Computed values

[mBJ] SnPbGeSiO8 (space group P2): computed band gap = 2.18 eV
[SevenNet-0 (machine-learned potential)] tin silicide Sn₃Si₂ (space group Cm): bulk modulus = 51 GPa